Calculated properties

LaYO3 in P3m1, +3% biaxial strain in the (0001) plane
functional: PBE0@PBE
calculated smallest direct gap: 6.795 eV

TlAg2AsO4 in I-42m
functional: HSE06@PBE
calculated smallest direct gap: 3.230 eV